Simulation summary

1. t-Hf0.5Zr0.5O2 (001) slab in vacuum (P42/nmc, 6 cation layers), indices based on a 3.6 × 3.6 × 5.2 Å unit cell, alternating Hf/Zr layers, 1 NH substituted for O per 26 Å² on each side: HSE06 on r²SCAN+rVV10 geometries (remark: not checked against measurements; the bare film is only metastable; it may have no barrier to the lower form; sensitive to the arrangement of H; only metastable) change in ionisation energy from the bare film (from the bulk band edge, mean of both faces) -1.00 eV
2. a free-standing (011) film of 8 cation layers cut from polar orthorhombic (Pca21) HfO2, polar axis c, with 1 HCl taken up on each face per 37 Å² cell: one-shot HSE06 on r²SCAN+rVV10 orbitals and geometries (remark: not checked against measurements; the bare film is only metastable; it may have no barrier to the lower form; sensitive to the arrangement of H; only metastable) change in ionisation energy from the bare film (from the bulk band edge, mean of both faces) 2.02 eV
3. free-standing (210) slab of antipolar orthorhombic (Pbca) ZrO2 with 8 cation layers, planes indexed using lattice constants 10.1, 5.3, 5.1 Å, after adsorption of 6 H2O on each face of the 74 Å² cell: one-shot HSE06 on r²SCAN+rVV10 orbitals and geometries (remark: not checked against measurements; sensitive to the arrangement of H) change in ionisation energy from the bare film (from the bulk band edge, mean of both faces) 0.16 eV